First-principles data

Calculations on Sr₂ZrO₃F₂ (P4/nmm) with r2SCAN meta-GGA (remark: without LO-TO splitting) yield a top zone-centre optical mode of 757 1/cm.
Calculations on LaYCu₂In₆ (Amm2) with MACE-MPA-0 (machine-learned potential) (remark: without LO-TO splitting) yield a top zone-centre optical mode of 224 1/cm.
With r2SCAN meta-GGA, we obtain for InAlGa₂P₄ (Amm2) (remark: without LO-TO splitting) a top zone-centre optical mode of 416 1/cm.
Calculations on Li2CdGeS3Se (Cm) with r2SCAN meta-GGA (remark: without LO-TO splitting) yield a top zone-centre optical mode of 384 1/cm.
With r2SCAN meta-GGA, we obtain for AgSbS₂ (Pnma) (remark: without LO-TO splitting) a top zone-centre optical mode of 335 1/cm.
Calculations on L12 TiRh₃ (-1.5% strain applied along the [001] axis) with HSE06 hybrid DFT (remark: without LO-TO splitting) yield a top zone-centre optical mode of 239 1/cm.
Calculations on alpha-AuTi₃ with r2SCAN meta-GGA (remark: without LO-TO splitting) yield a top zone-centre optical mode of 261 1/cm.
Calculations on Ba₃Sr₃O₂Se₄ (C2) with DFT (PBEsol) (remark: without LO-TO splitting) yield a top zone-centre optical mode of 244 1/cm.
Calculations on MgZn₂WAs₄ (I4̄2m) with DFT (PBEsol) (remark: without LO-TO splitting) yield a top zone-centre optical mode of 272 1/cm.
With PET-OMat-S (machine-learned potential), we obtain for Ti₂AlSiGe (Imm2) (in the Hf₂AlSiGe lattice) (remark: without LO-TO splitting) a top zone-centre optical mode of 386 1/cm.
Calculations on KRb₃Sr₄Bi₄ (I4mm) with r2SCAN meta-GGA (remark: without LO-TO splitting) yield a top zone-centre optical mode of 145 1/cm.
With DFT (PBEsol), we obtain for V₆IrAu (Pm3̄) (remark: without LO-TO splitting) a top zone-centre optical mode of 302 1/cm.
Calculations on CuBC₄N₄ (P4̄3m) (-2.4% (111) biaxial strain) with DFT (PBEsol) (remark: without LO-TO splitting) yield a top zone-centre optical mode of 2275 1/cm.
With PET-OMat-S (machine-learned potential), we obtain for CdHg2ZnTe4 (P-4m2) (+2% biaxial strain in the (110) plane) (remark: without LO-TO splitting) a top zone-centre optical mode of 161 1/cm.
Calculations on Cu₂GeS₃ (Imm2) (-1.5% strain applied along the [010] axis) with MACE-MPA-0 (machine-learned potential) (remark: without LO-TO splitting) yield a top zone-centre optical mode of 360 1/cm.
Calculations on Ag3CuPd2Sn2 (Amm2) with SevenNet-0 (machine-learned potential) (remark: without LO-TO splitting) yield a top zone-centre optical mode of 168 1/cm.